{"compound": "an N vacancy near the interface of SiO2 on Si3N4", "system": "1.1 Å into the amorphous Si3N4 from interface 2, at a site bonded to 3 Si", "method": "DFT (r2SCAN)", "remark": "one site in one model; the defect moves or rebonds away from this site; the same calculation in HSE06 missed its lab check", "(+1/0) charge transition level above the a-Si3N4 VBM [eV]": 1.63, "(0/-1) charge transition level above the a-Si3N4 VBM [eV]": 2.13}